## HfSeS (P-3m1)
r2SCAN results
mean atomic volume: 25.0 Å^3/atom

## Hf₅Al₃C (P6₃/mcm, #193)
r2SCAN results
crystal elongation from the Wulff construction: 1.07
degree of flatness of the equilibrium particle shape: 1
fraction of the Wulff shape covered by the predominant {hkl} family: 32 %
mean specific surface energy of the Wulff polyhedron: 2.00 J m⁻²
E_form (5 nm NP): -0.246 eV/atom
sphericity (Wulff construction): 0.97

## ordered Sn₁.₂₅Ge₀.₇₅O₃ (R3̄, #148)
r2SCAN results
bulk modulus B: 34 GPa

## LiHgZn₃InS₆ (Pm, #6)
r2SCAN results
density: 4.82 g/cm³
decomposition energy ΔE_d (compound minus competing phases): 39 meV atom⁻¹
cohesive energy (E_coh): 3.07 eV/atom

## TaNbS₃ (P6₃22, #182)
r2SCAN results
computed smallest direct gap: 0.47 eV

## chalcopyrite CuGaS₂ (I4̄2d, #122)
HSE06 results
computed band gap: 2.15 eV
experiment: band gap 2.4 eV

## Cs2PdSi5Se4S8 (I4/mcm), P on S's site
r2SCAN results
room-temperature linewidth of the acceptor emission band: 0.35 eV

## Li2CoN (P21/c)
r2SCAN results
crystal elongation from the Wulff construction: 1.47
degree of flatness of the equilibrium particle shape: 1.4
fraction of the Wulff shape covered by the predominant {hkl} family: 33 %
mean specific surface energy of the Wulff polyhedron: 0.98 J m⁻²
E_form (5 nm NP): -0.281 eV/atom
sphericity (Wulff construction): 0.88

## Nb₉B₂N₈ (P6̄m2, #187)
r2SCAN results
shear modulus μ: 220 GPa
elastic modulus: 538 GPa

## Ca₃Al₂F₁₂ (Ia3̄d, #230)
r2SCAN+rVV10 results
mean atomic volume: 12.4 Å^3/atom

## Cd₅Zn(SH)S₅Cl (Cmc2₁, #36)
HSE06+D3 results
net magnetization: 0.00 μB/atom

## ThTc (010) surface (Cmcm, #63)
r2SCAN results
E_surf: 0.86 J m⁻²

## TiCuAg₂ (001) surface (P4/nmm, #129), slab: large
r2SCAN results
O adsorption energy (r2SCAN): 1.41 eV

## K₂SnSe₂S (C2/m, #12)
r2SCAN+rVV10 results
density: 3.32 g/cm³
decomposition energy ΔE_d (compound minus competing phases): 9 meV atom⁻¹
cohesive energy (E_coh): 3.36 eV/atom

## BaSrLaAlO5 (Pbcm)
HSE06 results
computed band gap: 5.39 eV

## InAl3Sb4 (I-42m), interstitial H
the study of a defect in HSE06 (with r2SCAN's lattice and size correction) results
HSE06 donor charge transition level below the conduction band minimum: 0.86 eV
acceptor transition level of the defect above the valence band maximum (HSE06): 0.73 eV
deepest defect energy level above the VBM or below the CBM, whichever is closer (DFT-HSE06): 0.73 eV
HSE06 ΔE_form(H_i, q = +1) at the top of the valence band with the chemical potential taken from H₂ gas: 1.26 eV